We ran PBEsol on the band of the bend of OH bonded to Si (the 3rd highest in wavenumber of 3 such; one mode per cell) at the reacting site after the step O-H* + Mo(NtBu)2(NMe2)2 → O-Mo(NtBu)2(NMe2)* + HNMe2 on α-cristobalite SiO$_2$(101) surface with 4.9 single silanol groups per nm² (cell covering 1.6 square nanometres) (remark: not checked against measurements; the product may have lower forms; less sure, as it couples to atoms that were held; rough, from few k-points) and found that its integrated IR absorption intensity per cell, summed over both in-plane polarisations is 11 km/mol.
We ran PBEsol on the band of the bend of GeH bonded to Ge and two Si (4 modes per cell) at the reacting site after the step H* + H* → H2(g) (with one atom from each of two neighbouring top atoms that aren't dimerised (GeH-H and GeH-H); each site atom also has an outer H) on H-covered Si(001)-2×1 (2.4 nm² cell) (remark: not checked against measurements; the product may have lower forms; rough, from few k-points) and found that its integrated IR absorption intensity per cell, summed over both in-plane polarisations is 1300 km/mol.
We ran PBEsol on the band of the scissor of NH2 bonded to Si (6 modes per cell) at the reacting site before the step N-MoF5* + NH3 → N-MoF4(NH2)* + HF (earlier: MoF6 binds at N-H and loses F as HF; one surface proton had also moved) on β-Si$_3$N$_4$(0001) covered with NH$_2$ (6.0 nm⁻²) and NH (6.0 nm⁻²) (cell covering 1.5 square nanometres) (remark: not checked against measurements) and found that its absolute IR intensity A per cell (E-field perpendicular to the surface) is 150 km/mol.
When the band of the rock of OH2 bonded to Al (3 modes per cell) on AlN(0001) with three OH and one H$_2$O per four surface Al atoms (one adsorbate on each) (cell covering 1.0 square nanometres) is calculated with PBEsol (remark: not checked against measurements; the slab has an unscreened polarization field), the absolute IR intensity A per cell (E-field perpendicular to the surface) is 27 km/mol.
We ran PBEsol on the band of the antisymmetric deformation of SiH3 bonded to Si (2 modes per cell) at the reacting site after the step SiH2(g) + H* → SiH3* (at a surface Si atom at a step's edge; with very narrow terraces) on hydrogen-terminated 4H-SiC(000$\bar{1}$) surface with bilayer-high steps (cell covering 2.6 square nanometres) (remark: not checked against measurements; the product may have lower forms; rough, from few k-points) and found that its integrated IR absorption intensity per cell, summed over both in-plane polarisations is 100 km/mol.
When the band of the antisymmetric deformation of CH3 bonded to N (mixed with the antisymmetric deformation of CH3 bonded to Si; 4 modes per cell) at the reacting site after the step O-H* + SiMe2(NMe2)2 → O-SiMe2(NMe2)* + HNMe2 on hydroxyl-covered (0001) face of alpha-Al$_2$O$_3$ with 15.3 bridged OH groups/nm² (cell covering 1.4 square nanometres) is calculated with rev-vdW-DF2 (remark: not checked against measurements; the product may have lower forms), the absolute IR intensity A per cell (E-field perpendicular to the surface) is 12 km/mol.
We ran PBEsol on the band of the antisymmetric C-H stretch of CH2 bonded to C and S (mixed with the antisymmetric C-H stretch of CH3 bonded to C; one mode per cell) at the reacting site after the step OH* + EtSH → SEt* + H2O on hydroxylated m-HfO$_2$($\bar{1}$11) surface (OH coverage: 2.3 nm⁻² terminal, 2.3 nm⁻² bridging) (cell covering 1.3 square nanometres) (remark: not checked against measurements; the product may have lower forms; rough, from few k-points) and found that its integrated IR absorption intensity per cell, summed over both in-plane polarisations is 6.0 km/mol.
We ran PBEsol on the band of the skeletal bend at N bonded to two C and Hf (mixed with the skeletal bend at Hf bonded to Ge and three N; torsion of CH3 bonded to N; one mode per cell) at the reacting site after the step Ge-H* + Hf(NMe2)4 → Ge-Hf(NMe2)3* + HNMe2 on H-saturated Ge(100)-2×1 (two H per dimer, one on each Ge) (cell covering 1.3 square nanometres) (remark: not checked against measurements; the product may have lower forms) and found that its absolute IR intensity A per cell (E-field perpendicular to the surface) is 1.3 km/mol.
We ran PBEsol on the band of the bend of OH bonded to three La (the 3rd highest in wavenumber of 6 such; one mode per cell) on hydroxylated hexagonal La2O3(0001), with 10.0 OH per nm² (1.2 nm² cell) (remark: not checked against measurements; one of several forms of this termination) and found that its absolute IR intensity A per cell (E-field perpendicular to the surface) is 0.5 km/mol.
We ran r2SCAN+rVV10 on the band of the Mo-Cl stretch of Cl bonded to Mo and Ru (mixed with the Ru-Cl stretch of Cl bonded to Mo and Ru; one mode per cell) at the reacting site after the step MoO2Cl2 → MoOCl2* + O* on bare Ru(0001) (1.0 nm² cell) (remark: not checked against measurements; the product may have lower forms) and found that its absolute IR intensity A per cell (E-field perpendicular to the surface) is 2.4 km/mol.